DFT results

r2SCAN+U+rVV10 run on ClIMn (P21/c, no. 14) finished: electron effective mass along [001] = 1.0 m₀, me* along b = 1.3 m₀
r²SCAN run on cesium zinc rhodium fluoride (CsZnRhF6) (Imma, no. 74) finished: electron effective mass along a = 1.0 m₀, me* along b = 12 m₀, electron effective mass along [001] = 18 m₀
r²SCAN run on cesium osmium oxide (Cs4OsO4) (I4/m, no. 87) finished: electron effective mass in the ab plane = 13 m₀
r²SCAN run on magnesium cadmium zinc oxide (MgCdZn2O4) (I-42m, no. 121) finished: electron effective mass in the ab plane = 0.24 m₀, electron effective mass along [001] = 0.23 m₀
r2SCAN+U run on iron vanadium oxide (FeVO3) (P21/c, no. 14) finished: me* along b = 7.8 m₀, effective mass of conduction electrons along a direction inclined 11° to the reciprocal lattice vector a* = 11 m₀, electron effective mass at 11° from the c axis = 19 m₀
r²SCAN run on B2Na2O6Ti (C2/m, no. 12) finished: me* along b = 1.9 m₀, electron effective mass at 16° from the c axis = 3.1 m₀, effective mass of conduction electrons along a direction inclined 16° to the reciprocal lattice vector a* = 5.4 m₀
r²SCAN run on rubidium cadmium beryllium fluoride (RbCdBe2F8) (C2/m, no. 12) finished: electron effective mass at 7° from [101] = 9.4 m₀
r2SCAN+rVV10 run on Cs6H2Br3Cl (C2/m) finished: conduction-band effective mass at 2° from the normal to the (001) plane = 1.1 m₀, conduction-band effective mass normal to that direction = 0.70 m₀
r²SCAN run on KCuPdO2 (Imma) finished: electron effective mass along a = 1.1 m₀, me* along b = 1.9 m₀, electron effective mass along [001] = 42 m₀
r2SCAN+rVV10 run on NaBa2AcSe4 (P2/m) finished: me* along b = 0.32 m₀, conduction-band effective mass along the [101] axis = 0.33 m₀, conduction-band effective mass along the [10−1] axis = 2.7 m₀
r²SCAN run on scandium vanadium oxide (ScVO4) (Cmcm, no. 63) finished: electron effective mass along a = 0.80 m₀, me* along b = 1.3 m₀, electron effective mass along [001] = 2.4 m₀
r2SCAN+U run on B6InMnO18Sr6 (P-1, no. 2) finished: conduction-band effective mass at 3° from the a axis = 15 m₀
r2SCAN+rVV10 run on francium tin chloride (Fr6SnCl8) (R-3, no. 148) finished: electron effective mass in the ab plane = 1.2 m₀, electron effective mass along [001] = 2.6 m₀
r²SCAN run on lutetium ruthenium oxide (LuRuO4) (P21/c, no. 14) finished: electron effective mass along [001] = 0.49 m₀, me* along b = 1.6 m₀, conduction-band effective mass along the bc-plane normal = 16 m₀
r²SCAN run on AlCsO8S2 (P-3m1, no. 164) finished: electron effective mass in the ab plane = 0.51 m₀, electron effective mass along [001] = 0.55 m₀
r2SCAN+rVV10 run on lithium thallium protactinium telluride (LiTl3Pa2Te6) (C2/m, no. 12) finished: effective mass of conduction electrons along a direction inclined 7° to the reciprocal lattice vector a* = 5.4 m₀, me* along b = 7.7 m₀, electron effective mass at 7° from the c axis = 13 m₀
r²SCAN run on Y3BiRu4O14 (R-3m) finished: electron effective mass in the ab plane = 2.7 m₀, electron effective mass along [001] = 1.8 m₀
r²SCAN run on Ruddlesden-Popper Ba2O4Zr (I4/mmm, no. 139) finished: electron effective mass in the ab plane = 0.38 m₀
r2SCAN+U run on strontium iron iridium oxide (Sr3Fe2IrO9) (P-3m1, no. 164) finished: electron effective mass in the ab plane = 0.99 m₀
r²SCAN run on K2Pt(CN)4 (Pccn) finished: electron effective mass along [001] = 0.28 m₀, electron effective mass along a = 3.6 m₀, me* along b = 8.7 m₀
r²SCAN run on triclinic Ag2Mo2O7 finished: electron effective mass at 4° from [1−10] = 1.0 m₀, electron effective mass at 18° from [110] = 6.5 m₀, conduction-band effective mass at 2° from the normal to the (001) plane = 25 m₀
r²SCAN run on zinc sulfide (ZnS) (P63mc, no. 186) finished: electron effective mass in the ab plane = 0.21 m₀, electron effective mass along [001] = 0.19 m₀ [experiment: ZnS (wurtzite, P63mc): electron mass 0.28 m_e (in the basal plane), electron mass 0.28 m_e (along c)]
r2SCAN+U run on calcium titanium oxide (CaTi4O8) (C2/m, no. 12) finished: me* along b = 1.2 m₀, conduction-band effective mass at 6° from the a axis = 2.4 m₀, conduction-band effective mass at 6° from the normal to the (001) plane = 4.6 m₀
r2SCAN+rVV10 run on Cl6HSb (P-1, no. 2) finished: electron effective mass at 12° from [10−1] = 2.2 m₀, electron effective mass at 13° from [1−11] = 5.4 m₀, electron effective mass at 27° from [011] = 7.0 m₀
r2SCAN+rVV10 run on AgBr2Cl2Tl2 (Pmm2, no. 25) finished: me* along b = 1.6 m₀, electron effective mass along [001] = 2.6 m₀
r²SCAN run on strontium gold scandium selenide (SrAuScSe3) (Cmcm, no. 63) finished: electron effective mass along a = 0.48 m₀, me* along b = 2.4 m₀, electron effective mass along [001] = 2.9 m₀
r2SCAN+rVV10 run on Ag2AsBa2Sb (P-6m2, no. 187) finished: electron effective mass in the ab plane = 0.066 m₀, electron effective mass along [001] = 0.43 m₀
r2SCAN+rVV10 run on yttrium bismuth sulfide (YBi3S6) (P21/m, no. 11) finished: me* along b = 0.52 m₀, conduction-band effective mass at 6° from the a axis = 0.80 m₀, conduction-band effective mass at 6° from the normal to the (001) plane = 1.5 m₀
r²SCAN run on lanthanum silver oxide (La3AgO6) (P2/m, no. 10) finished: me* along b = 0.82 m₀, conduction-band effective mass at 6° from the a axis = 2.1 m₀, conduction-band effective mass at 6° from the normal to the (001) plane = 16 m₀
r2SCAN+rVV10 run on cesium potassium indium chloride (CsK2InCl6) (R3, no. 146) finished: electron effective mass in the ab plane = 0.94 m₀, electron effective mass along [001] = 0.92 m₀
r²SCAN run on lithium rhodium neptunium selenide (Li3Rh2NpSe6) (C2/m, no. 12) finished: electron effective mass at 11° from [101] = 0.62 m₀, electron effective mass at 14° from [10−1] = 1.7 m₀, me* along b = 2.0 m₀
r²SCAN run on CsTlHg2F8 (P2/m) finished: effective mass of conduction electrons along a direction inclined 9° to the reciprocal lattice vector a* = 0.61 m₀, me* along b = 0.83 m₀, electron effective mass at 9° from the c axis = 1.1 m₀